Computed values

Within CCSD(T)//ωB97X-D3(BJ), the gas-phase dissociative electron attachment e⁻ + Me2CO → CH3C(O)CH2 + H⁻ (parent molecule: acetone) (remark: not checked against measurements) is found to have a 0 K thermochemical limit for the reaction of 3.38 eV.

the gas-phase ion-pair formation e⁻ + MoBr2(CO) → MoBr2⁻ + CO⁺ + e⁻ was studied in r²SCAN-D4//ωB97X-D3(BJ) (remark: not checked against measurements), where its 0 K thermochemical limit for the reaction equals 12.63 eV.

the gas-phase dissociative electron attachment e⁻ + TaHCl4 → TaHCl3⁻ + Cl was studied in CCSD(T)//ωB97X-D3(BJ) (remark: not checked against measurements), where its 0 K thermochemical limit for the reaction equals 2.30 eV.

the gas-phase dissociative electron attachment e⁻ + GaMe2(OtBu) → GaMe2⁻ + OtBu was studied in r²SCAN-D4//ωB97X-D3(BJ) (remark: not checked against measurements), where its 0 K thermochemical limit for the reaction equals 3.03 eV.

the gas-phase ion-pair formation e⁻ + SiPh(OMe)2 → SiPh(OMe)⁺ + OCH3⁻ + e⁻ was studied in ωB97M-V//ωB97X-D3(BJ) (remark: not checked against measurements), where its 0 K thermochemical limit for the reaction equals 9.32 eV.

dissociative electron attachment to gas-phase SbBr2 yielding SbBr⁻ + Br was studied in PBE0-D3(BJ)//ωB97X-D3(BJ) (remark: not checked against measurements), where its 0 K thermochemical limit for the reaction equals 1.18 eV.

the gas-phase dissociative ionization e⁻ + Te(tBu)F → TeF⁺ + tBu + 2 e⁻ was studied in ωB97M-V//ωB97X-D3(BJ) (remark: not checked against measurements), where its 0 K thermochemical limit for the reaction equals 11.28 eV.

Within r²SCAN-D4//ωB97X-D3(BJ), the gas-phase dissociative electron attachment e⁻ + BCl3(OH2) → BCl2(OH2) + Cl⁻ (remark: not checked against measurements) is found to have a 0 K thermochemical limit for the reaction of 1.22 eV.

dissociative electron attachment to gas-phase MoF5(NH2) yielding MoF4(NH2)⁻ + F was studied in PBE0-D3(BJ)//ωB97X-D3(BJ) (remark: not checked against measurements), where its 0 K thermochemical limit for the reaction equals 0.69 eV.

the gas-phase dissociative electron attachment e⁻ + nBuSH → CH3CH2CH2CH2S⁻ + H (parent molecule: 1-butanethiol) was studied in r²SCAN-D4//ωB97X-D3(BJ) (remark: not checked against measurements), where its 0 K thermochemical limit for the reaction equals 1.70 eV.

the electron-attachment-induced cleavage of vapor-phase SiFClBrI into neutral SiFClI and the atomic bromine anion was studied in PBE0-D3(BJ)//ωB97X-D3(BJ) (remark: not checked against measurements), where its 0 K thermochemical limit for the reaction equals 0.57 eV.

the electron-attachment-induced cleavage of vapor-phase HfF4(OH2) into neutral HfF3(OH2) and the atomic fluorine anion was studied in r²SCAN-D4//ωB97X-D3(BJ) (remark: not checked against measurements), where its 0 K thermochemical limit for the reaction equals 3.66 eV.

the gas-phase dissociative electron attachment e⁻ + TaCl3(OH) → TaCl2(OH)⁻ + Cl was studied in PBE0-D3(BJ)//ωB97X-D3(BJ) (remark: not checked against measurements), where its 0 K thermochemical limit for the reaction equals 3.43 eV.

Within ωB97M-V//ωB97X-D3(BJ), the gas-phase dissociative ionization e⁻ + SiMe2(NMe2) → SiMe2⁺ + NMe2 + 2 e⁻ (remark: not checked against measurements) is found to have a 0 K thermochemical limit for the reaction of 10.51 eV.

Within r²SCAN-D4//ωB97X-D3(BJ), the gas-phase dissociative ionization e⁻ + SnMe3(OAc) → SnMe3⁺ + OAc + 2 e⁻ (remark: not checked against measurements) is found to have a 0 K thermochemical limit for the reaction of 10.17 eV.

Within PBE0-D3(BJ)//ωB97X-D3(BJ), the gas-phase dissociative electron attachment e⁻ + [AlMe2(OiPr)]2 → AlMe2(OiPr)⁻ + AlMe2(OiPr) (remark: not checked against measurements) is found to have a 0 K thermochemical limit for the reaction of 2.57 eV.

Within ωB97M-V//ωB97X-D3(BJ), the gas-phase dissociative electron attachment e⁻ + SnH2(CF3) → SnH2⁻ + CF3 (remark: not checked against measurements) is found to have a 0 K thermochemical limit for the reaction of 0.58 eV.

Within ωB97M-V//ωB97X-D3(BJ), the electron-induced dipolar dissociation of gaseous SnH(SiH3) into SnH⁺ and SiH3⁻ (remark: not checked against measurements) is found to have a 0 K thermochemical limit for the reaction of 8.01 eV.

the gas-phase dissociative electron attachment e⁻ + HfF2(NMe2)2 → HfF2(NMe2)⁻ + NMe2 was studied in ωB97M-V//ωB97X-D3(BJ) (remark: not checked against measurements), where its 0 K thermochemical limit for the reaction equals 3.31 eV.

Within r²SCAN-D4//ωB97X-D3(BJ), the gas-phase dissociative electron attachment e⁻ + TiCl2(OEt) → TiCl2 + OEt⁻ (remark: not checked against measurements) is found to have a 0 K thermochemical limit for the reaction of 3.07 eV.

Within ωB97M-V//ωB97X-D3(BJ), the gas-phase dissociative electron attachment e⁻ + ZrCl3(OiPr) → ZrCl2(OiPr) + Cl⁻ (remark: not checked against measurements) is found to have a 0 K thermochemical limit for the reaction of 1.41 eV.

Within ωB97M-V//ωB97X-D3(BJ), dissociative electron attachment to gas-phase SnF2Cl2 yielding SnFCl2⁻ + F (remark: not checked against measurements) is found to have a 0 K thermochemical limit for the reaction of 0.48 eV.

the gas-phase dissociative electron attachment e⁻ + ZnMe(dmp) → ZnMe + dmp⁻ (dmp: 3-dimethylaminopropyl) was studied in ωB97M-V//ωB97X-D3(BJ) (remark: not checked against measurements), where its 0 K thermochemical limit for the reaction equals 3.31 eV.

Within r²SCAN-D4//ωB97X-D3(BJ), the gas-phase dissociative electron attachment e⁻ + ZnCl2(OMe2) → ZnCl(OMe2)⁻ (as loosely held pieces) + Cl (remark: not checked against measurements) is found to have a 0 K thermochemical limit for the reaction of 2.80 eV.

Within CCSD(T)//ωB97X-D3(BJ), dissociative ionization of gas-phase HfClBr2 by electron impact to give HfBr2⁺ + Cl + 2e⁻ (remark: not checked against measurements) is found to have a 0 K thermochemical limit for the reaction of 12.61 eV.

Within B2GP-PLYP-D3(BJ)//ωB97X-D3(BJ), the gas-phase dissociative electron attachment e⁻ + Ni(MeCp)(OH) → Ni(OH) + MeCp⁻ (remark: not checked against measurements; spin-contaminated; an electronic state is unsure) is found to have a 0 K thermochemical limit for the reaction of 2.13 eV.

the gas-phase dissociative electron attachment e⁻ + ZnCl(OiPr) → ZnCl + OiPr⁻ was studied in r²SCAN-D4//ωB97X-D3(BJ) (remark: not checked against measurements), where its 0 K thermochemical limit for the reaction equals 1.77 eV.

Within PBE0-D3(BJ)//ωB97X-D3(BJ), the electron-attachment-induced cleavage of vapor-phase CdH2 into neutral CdH and the atomic hydrogen anion (remark: not checked against measurements) is found to have a 0 K thermochemical limit for the reaction of 2.34 eV.

Within B2GP-PLYP-D3(BJ)//ωB97X-D3(BJ), the gas-phase dissociative ionization e⁻ + RuO2I2 → RuOI2 + O⁺ + 2 e⁻ (remark: not checked against measurements; a ground state's spin is unsure) is found to have a 0 K thermochemical limit for the reaction of 18.21 eV.

Within CCSD(T)//ωB97X-D3(BJ), dissociative ionization of gas-phase SnF3Cl by electron impact to give SnF3⁺ + Cl + 2e⁻ (remark: not checked against measurements) is found to have a 0 K thermochemical limit for the reaction of 13.72 eV.

the gas-phase ion-pair formation e⁻ + AlH2(OiPr) → AlH(OiPr)⁺ + H⁻ + e⁻ was studied in PBE0-D3(BJ)//ωB97X-D3(BJ) (remark: not checked against measurements), where its 0 K thermochemical limit for the reaction equals 9.57 eV.

dissociative electron ionization of gaseous Al(O2CH) to rearranged O2CH⁺ + Al + 2e⁻ was studied in PBE0-D3(BJ)//ωB97X-D3(BJ) (remark: not checked against measurements), where its 0 K thermochemical limit for the reaction equals 12.81 eV.